First-principles data

Si2C (disilicon carbide) (I-4m2), (100) facet, 8.1 Å thick layer by MS0 → DOS within ~0.2 eV of EF 0.149 states/eV per atom
Ti4VC2N3 (R3m), S substituting for N (site 3 of 3), 1 in 12 by DFT-LDA → DOS within ~0.4 eV of EF 0.388 states/eV per atom
ordered AgInTe0.5Se1.5 (C2) by GGA-PBEsol → polycrystalline transverse sound velocity 1.560 km/s, ΘD (elastic) 171.1 K
Ti2B (C2/m) by r²SCAN → computed electronic band gap 0.00 eV
V3S4 (trivanadium tetrasulfide) (C2/m) by DFT-LDA → DOS within ~0.4 eV of EF 0.639 states/eV per atom, spin polarization P close to the Fermi level 14.58 %, max. atomic spin moment ms 1.501 μB
CoCr2O4 (I41/amd), Cu substituting for Co, 1 in 4 by GGA-PBEsol → ΔE_sub 0.07 eV
NiAuSn4(101) surface (P4/mmm), 11.2 Å thick layer by PET-OMat-S (machine-learned potential) → surface energy γ 0.36 J/m^2
black phosphorus by rev-vdW-DF2 → DOS within ~0.4 eV of EF 0.070 states/eV per atom
CaC2-type barium peroxide(100) surface, 15.1 Å thick layer by GGA-PBEsol → electron affinity (EA) 1.78 eV
TaRhP (Pnma), As-for-P substitution, 1 of 8 replaced by r²SCAN → DOS within ~0.4 eV of EF 0.508 states/eV per atom
InBiO4 (P2/c), Ga-for-In substitution, 1 of 4 replaced by HSE → computed largest spacing between adjacent energy levels near the Fermi level 1.609 eV, computed ε(lowest unoccupied) − ε(highest occupied) 1.041 eV
Ti2Ta5 (I4/mmm), neutral C interstitial defect, calculated in a cell of 35 atoms by GGA-PBEsol → DOS within ~0.4 eV of EF 1.360 states/eV per atom
Rb2MgFeH6 (P-3m1) by PBEsol+DMFT → largest paramagnetic-state d-shell local moment at long times 0.037 μB, maximum equal-time d-shell moment 1.241 μB
BaPtGa3, (100) film, about 11 Å thick, with Ge for the outermost Ga by r²SCAN → DOS within ~0.2 eV of EF 0.537 states/eV per atom
VRh3 (Pm-3m) by OFR2 → DOS within ~0.4 eV of EF 0.733 states/eV per atom
Fe3CoB4 (Cm) by PET-OMat-S (machine-learned potential) → ΘD (elastic) 711.4 K
rutile nickel difluoride (P42/mnm), In-for-Ni substitution, 1 of 8 replaced by PBEsol+DMFT → largest paramagnetic-state d-shell local moment at long times 1.942 μB, maximum equal-time d-shell moment 1.957 μB
Ti2Ta(10-11) surface (P6/mmm), 11.3 Å thick layer by r²SCAN+SOC (remark: doubtful: a label or description may not fit the structure that was computed) → work function Φ 4.46 eV
Zn2Al3(11-20) surface (P-3m1), 9.8 Å thick layer by GGA-PBEsol → surface energy γ 0.99 J/m^2
In7N2P2Sb3 (R3m), neutral vacancy on the In sublattice (site 5 of 7), 42-atom supercell, referenced to the pure elements by PET-OMAD-S (machine-learned potential) → E_f 1.79 eV
tetragonal barium tungstate, Hf-for-W substitution, 1 of 8 replaced by r²SCAN → M_tot per cell 2 μB, max. atomic spin moment ms 0.425 μB
Sc5CuS8 (F-43m), neutral He interstitial, 28-atom cell, from the pure elements by HSE (remark: doubtful: it includes the strain energy of another functional's geometry) → E_f 0.54 eV
In3Se4 (Fd-3m) by GGA-PBEsol → DOS within ~0.4 eV of EF 0.319 states/eV per atom, ω_max(Γ) of the simulation cell 183.9 1/cm
Pb3Sn2SeTe4 (Cm) by r²SCAN → a 7.831 Å, b lattice parameter 4.521 Å, c 18.76 Å